| Formula | Space group | Case | Theory | Remark | Result |
|---|---|---|---|---|---|
| the gas-phase dissociative ionization e⁻ + OsOCl → OsO + Cl⁺ + 2 e⁻ | - | - | CCSD(T)//ωB97X-D3(BJ) | not checked against measurements; some of this molecule's thresholds have a large triples correction; a ground state's spin is unsure; lacks the spin-orbit correction | thermochemical reaction threshold ΔE(0 K) 17.27 eV |
| low-cristobalite SiO2(101) carrying 4.9 single silanol (≡Si–OH) sites per nm² | - | etch step (*O)3Si(SH) + H2O(g) → (*O)2Si(OH)(SH) + *OH (H2O breaking the Si-O back bond), lateral cell size: 1.63 nm² | transition-state theory on r²SCAN+rVV10 | this method missed its lab check on barriers | base-10 logarithm of the reaction rate in s⁻¹ per unoccupied site, starting from the gaseous reactant at 1 Torr and 25 °C -18.6; base-10 logarithm of the reaction rate in s⁻¹ per unoccupied site, starting from the gaseous reactant at 1 Torr and 250 °C -10.0; base-10 logarithm of the reaction rate in s⁻¹ per unoccupied site, starting from the gaseous reactant at 1 Torr and 600 °C -5.2; log₁₀[k(25 °C)/s⁻¹] for reaction from the adsorbed complex -17.6; log₁₀[k(250 °C)/s⁻¹] for reaction from the adsorbed complex -5.2; log₁₀[k(600 °C)/s⁻¹] for reaction from the adsorbed complex 1.4 |
| the reaction NH3* + F* → NH2* + HF* on Mo(321) precovered with 7.2 F per nm² | - | 1.11 nm² cell | r²SCAN+rVV10//rev-vdW-DF2 | the same calculation in rev-vdW-DF2 missed its lab check on clean surfaces' barriers | activation barrier from reactants adsorbed at infinite separation 1.47 eV; ΔE_TS relative to the clean surface (gas-phase reference for both) 0.77 eV |
| B–Pt pair (neutral atoms, isolated) | - | zero of energy at infinitely separated atoms, lowest electronic state obtained | scalar-relativistic Hartree-Fock | not checked against measurements; lacks spin-orbit coupling, which matters here | V(r = 0.8 Å) 118.6 eV; V(r = 0.9 Å) 68.13 eV; V(r = 1 Å) 38.70 eV; V(r = 1.1 Å) 21.37 eV; V(r = 1.2 Å) 11.01 eV; V(r = 1.3 Å) 4.810 eV |
| gaseous (1,3-cyclohexadiene)(methylcyclopentadienyl)iridium (Ir(MeCp)(chd)) | - | C atom (bonded to 3 C and Ir), single molecule in vacuum | HSE06 ΔSCF on r²SCAN+rVV10 geometries | its lab check passed, but lacked some of these elements | C 1s core-electron binding energy (CEBE) relative to vacuum after calibration to a single measured line 290.52 eV; C 1s chemical shift referenced to the carbon atom bonded to 4 H in the free CH4 molecule -0.33 eV |
| a-InGaZnO (In:Ga:Zn = 1:3:2) | - | 13 non-hydroxyl O atoms (those within 4 Å of the defect) at interstitial H (charge -1; as a hydroxyl; nearest metals Ga at 2.4 Å, Ga at 2.5 Å, Ga at 2.5 Å, Ga at 2.7 Å and In at 3.3 Å) | DFT (r2SCAN) | not checked against measurements; a learned potential made the glass; it may ionize in a larger cell; metals trap two of the electrons, and in HSE06 such forms are almost never as stable as charge +1; without the cell's charged background, about 0.2 eV higher per unit of positive charge | mean initial-state ΔE_B(O 1s) relative to the same atoms with no defect 0.06 eV |
| Hf(NMe2)4 adsorbed on 4H-SiC(0001), with one H on each top Si atom | - | coverage 1.02 per nm², intact | r²SCAN+rVV10 | - | Bader net charge on the adsorbed molecule or its fragments -0.01 e; adsorption-induced change in vacuum level, ΔE_vac -0.07 eV |
| Si–Si bond-breaking reaction between OH⁻ and SiH(GeH3)(SiH3)-SiH3, a cluster model for SiGe, in water | - | plus 3 explicit H2O, etchant conc. 1 M, proceeding associatively | r²SCAN-D4/SMD//B3LYP-D4 | this method missed its lab check | complexation free energy at 25 °C (reactant complex minus separated reactants) 33.9 kJ/mol; activation free energy from the separated reactants to the first transition state (Si–O bond formation) at 25 °C 51.3 kJ/mol; relative free energy ΔG of the adduct IM1 at 25 °C (separated reactants taken as zero) 28.8 kJ/mol; G(TS2) − G(separated reactants) for the Si–Si bond-breaking step at 25 °C 66.6 kJ/mol; relative Gibbs energy ΔG of INT2 (bond cleaved, incoming group bound to the central atom, 25 °C, separated reactants as zero) 48.3 kJ/mol; ΔG of the product complex vs. separated reactants (25 °C) -50.7 kJ/mol |
| Ir(211) with adsorbed C2 | - | - | rev-vdW-DF2 | - | net adsorbate charge (Bader partitioning of the electron density) -0.67 e; work function change upon adsorption at one adsorbate per 1.09 nm² 0.06 eV; highest harmonic wavenumber of the adsorbate 1151 cm-1 |
| oxygen vacancy near the interface between nitrided SiO2 and the polar faces of 4H-SiC | - | in a-SiO2 at a distance of 5.4 Å from interface 2, where the 4H-SiC (000-1) C face meets nitrided SiO2, at a position bonded to 2 Si | HISS | one site in one model; shallow levels aren't counted; a lower state of another sort isn't counted | stable charge state in the p-type limit (E_F at the top of the 4H-SiC valence band) 2 e; q(E_F = E_C), 4H-SiC 0.00 e |
| Al | Fm-3m | Sn replacing Al at the coherent twin interface with (111) twin plane | r²SCAN (VASP) | this method missed its lab check | Δγ per 1% of sites (dilute random solution estimate) -2.4 mJ/m² |
| polar orthorhombic (Pca21) ZrO2 with Sn on 12.5% of the cation sites | - | zero stress, one Zr28Sn4O64 special quasirandom structure (SQS) | DFT (r2SCAN) | - | ⟨ε^S⟩, static relative permittivity 25.9; static dielectric constant for E ∥ a (long axis), clamped cell 20.0; strain-clamped static dielectric constant ε_bb 27.2; static dielectric constant along the polar c axis at fixed strain 30.5 |